DFT results

Within r²SCAN on HSE06 geometries, a defect pair of a W-for-Hf substitution and the H interstitial in m-hafnium(IV) oxide (charge 0, spin 1/2, about C1 symmetry, nucleus: O with 1 H at 2.07 Å, 3 Hf at 2.09 to 2.26 Å and 1 W at 2.13 Å, 2.13 Å from the atom with the most spin) is found to have a quadrupole coupling eQVzz/h of ¹⁷O of -2.57 MHz and a net spin on the atom (in its Voronoi cell) of 0.027 electrons.